Calculated properties

Fr₃SbTe₃ [#198] by r²SCAN+D4 -> modulus of rigidity 4 GPa, Young's modulus 11 GPa
In₃Pd₄Sb₅ [#215] by r²SCAN -> crystal density 8.31 g/cc, E_hull (compound itself excluded from the hull) 68 meV per atom, cohesive energy (E_coh) 3.37 eV atom⁻¹, DOS at EF 0.35 per eV per atom
Ag₂Pt [#63], (021) surface by r²SCAN+rVV10 -> surface formation energy 1.54 J/m^2
Zn15GeTe16 [I-43m] by r²SCAN+rVV10 -> atomic volume 28.6 Å³/atom
Al₄Co₅Zn [#123], (001) surface by r²SCAN -> Ead of O using r²SCAN -1.13 eV, Ead of N using r²SCAN -1.48 eV, r2SCAN adsorption energy of N relative to that of O -0.35 eV
ullmannite-type IrSbSe [#198], (110) surface by r²SCAN+rVV10 -> surface formation energy 1.80 J/m^2
C₄GaTi₈ [#87] by r²SCAN -> bulk modulus B 153 GPa
La2IrO4 [I4/mmm] by r²SCAN -> formation energy -2.74 eV atom⁻¹